At the r2SCAN level, a dilute Si impurity in Ti₇ZrN₈ [Fm3̄m] (remark: it replaces Zr) shows a heat of solution at saturation of 1.83 eV and a change of volume of -8.0 Å³ per solute atom.
According to r2SCAN, a dilute Si impurity in L12 AlCu₃ [Pm3̄m] (remark: it replaces Al) has a heat of solution at saturation of 0.15 eV and a change of volume of -2.1 Å³ per solute atom.
At the r2SCAN level, a dilute P impurity in CoMn₂Ge [Imm2] (remark: it replaces Ge) shows a heat of solution at saturation of 1.19 eV and a change of volume of -2.5 Å³ per solute atom.
At the r2SCAN level, a dilute In impurity in Mo₂C [P3̄1m] (remark: it replaces Mo) shows a heat of solution at saturation of 2.37 eV and a change of volume of 5.0 Å³ per solute atom.
At the r2SCAN level, a dilute Al solute in Ta3Ni20B6 [Fm-3m] (remark: it replaces Ta) shows a heat of solution at saturation of 0.17 eV and a change of volume of -3.6 Å³ per solute atom.
At the r2SCAN level, a dilute Ga impurity in orthorhombic Co₂Si (remark: it replaces Si) shows a heat of solution at saturation of 0.57 eV and a change of volume of 2.8 Å³ per solute atom.
According to r2SCAN, dilute B_Ge in ZnCaGe [P6₃/mmc] has a heat of solution at saturation of 1.29 eV and a change of volume of -15.6 Å³ per solute atom.
At the r2SCAN level, a dilute Pt solute in C54 TiGe2 [Fddd] (remark: it replaces Ge) shows a heat of solution at saturation of 1.65 eV and a change of volume of 3.5 Å³ per solute atom.
At the r2SCAN level, a dilute Au solute in Heusler Co2MnGa [Fm-3m] (remark: it replaces Co) shows a heat of solution at saturation of 0.36 eV and a change of volume of 11.0 Å³ per solute atom.
At the r²SCAN+rVV10 level, a dilute Si impurity in Bi₅TiLa₃ [P6₃/mcm] (remark: it replaces Bi) shows a heat of solution at saturation of 1.64 eV and a change of volume of -7.8 Å³ per solute atom.
At the r2SCAN level, dilute Sc_Nb in Nb₂B₃ [Cmcm] shows a heat of solution at saturation of 0.15 eV and a change of volume of 1.1 Å³ per solute atom.
According to r2SCAN, a dilute Rh solute in W2C [Pbcn] (remark: it replaces W) has a heat of solution at saturation of 1.14 eV and a change of volume of -0.4 Å³ per solute atom.
At the r2SCAN level, a dilute In impurity in β-V₃S (remark: it replaces S) shows a heat of solution at saturation of 1.93 eV and a change of volume of 13.5 Å³ per solute atom.
According to r2SCAN, a dilute Co impurity in rock-salt TiC [Fm3̄m] (remark: it replaces Ti) has a heat of solution at saturation of 2.57 eV and a change of volume of -3.8 Å³ per solute atom.
According to r2SCAN, a dilute Sn impurity in phi-Al₁₀Mn₃ (remark: it replaces Al) has a heat of solution at saturation of 0.79 eV and a change of volume of 7.7 Å³ per solute atom.
At the r2SCAN level, a dilute Al impurity in MoB [I4₁/amd] (remark: it replaces Mo) shows a heat of solution at saturation of 0.74 eV and a change of volume of -1.2 Å³ per solute atom.
At the r2SCAN level, a dilute Bi impurity in V₆C₅ [P3₁12] (remark: it replaces V) shows a heat of solution at saturation of 7.48 eV and a change of volume of 11.7 Å³ per solute atom.
At the r2SCAN level, a dilute Zn impurity in NiAs-type BiPt (remark: it replaces Bi) shows a heat of solution at saturation of 0.74 eV and a change of volume of -12.0 Å³ per solute atom.
According to r2SCAN, a dilute Mg impurity in B2 RhHf (remark: it replaces Hf) has a heat of solution at saturation of -0.01 eV and a change of volume of -2.6 Å³ per solute atom.
According to r2SCAN, a dilute Sn impurity in theta-TaN [P6̄m2] (remark: it replaces Ta) has a heat of solution at saturation of 3.96 eV and a change of volume of 4.6 Å³ per solute atom.
According to r2SCAN, a dilute Ga impurity in hexagonal SnMn₃ [P6₃/mmc] (remark: it replaces Sn) has a heat of solution at saturation of 0.33 eV and a change of volume of -7.7 Å³ per solute atom.
According to r2SCAN, a dilute Se impurity in CoTiAs [Pnma] (remark: it replaces As) has a heat of solution at saturation of 0.93 eV and a change of volume of 0.0 Å³ per solute atom.
At the r2SCAN level, a dilute B solute on Si's site in CoNi3Si4 [P21/m] shows a heat of solution at saturation of 1.02 eV and a change of volume of -6.7 Å³ per solute atom.
At the r2SCAN level, a dilute Sc impurity in MnGe [P2₁3] (remark: it replaces Mn) shows a heat of solution at saturation of 0.94 eV and a change of volume of 15.0 Å³ per solute atom.